Simulation summary

zincblende silicon carbide, lithium at the silicon position, neutral, 3 unpaired electrons, 1e20 defects/cm³; PBEsol (partly with r2SCAN force constants) + T-matrix and Boltzmann transport (remark: the same calculation in r2SCAN missed its lab check; leaves out scattering by the defect's spin or reorientation; may not be converged in the phonon mesh; the change in the bonds probably reaches beyond the atoms calculated; from a small supercell, whose images affect the defect strongly); LTC at 300 K with a 20 nm boundary MFP: 27.7 W/(m·K); LTC at 300 K with a 100 nm boundary MFP: 58.3 W/(m·K); LTC at 300 K with a 1000 nm boundary MFP: 103 W/(m·K)